Calculated properties

| Crystal | Symmetry | Case | Functional | Remark | Result |
|---|---|---|---|---|---|
| Al4Sb3As | P-43m | lead on the aluminum site, ordered phase of the alloy | DD-RSH-CAM | this method missed its lab check on levels | emission bandwidth at 300 K for hole capture by a center of charge 0 0.22 eV |
| normal spinel magnesium aluminate | - | potassium on the aluminum site | DD-RSH-CAM | - | luminescence band width at 300 K for capture of an electron by the defect with charge -1 0.82 eV |
| Al7BN8 | Cm | Ir on B's site, an ordered alloy | HSE06 | - | emission bandwidth at 300 K for hole capture by a center of charge -1 0.63 eV |
| 2H-molybdenum ditelluride | P6_3/mmc | lithium on the molybdenum site | HSE06 | - | luminescence band width at 300 K for capture of an electron by the defect with charge 0 0.17 eV |
| rhombohedral BaTiO3 | R3m | Mn on Ti's site | HSE06 | this method missed its lab check on levels | emission bandwidth at 300 K for hole capture by a center of charge -2 0.73 eV |
| zircon-type hafnium silicate | - | erbium on the hafnium site | DD-RSH-CAM | a lower state may be missing; a charge may not be stable; this method missed its lab check on levels | luminescence band width at 300 K for capture of an electron by the defect with charge 0 0.83 eV |
| ferroelectric lithium niobate | R3c | rhenium on the niobium site | DD-RSH-CAM | - | emission bandwidth at 300 K for hole capture by a center of charge +1 0.77 eV |
| MgZnSe2 | P-4m2 | palladium on the zinc site, ordered phase of the alloy | DD-RSH-CAM | - | emission bandwidth at 300 K for hole capture by a center of charge -1 0.34 eV |
| InAl3P4 | P-43m | manganese on the aluminum site, ordered phase of the alloy | HSE06 | this method missed its lab check on levels | luminescence band width at 300 K for capture of an electron by the defect with charge 0 0.27 eV |
| MgZn3Se4 | P-43m | Au on Mg's site, an ordered alloy | DD-RSH-CAM | this method missed its lab check on levels | luminescence band width at 300 K for capture of an electron by the defect with charge 0 0.31 eV |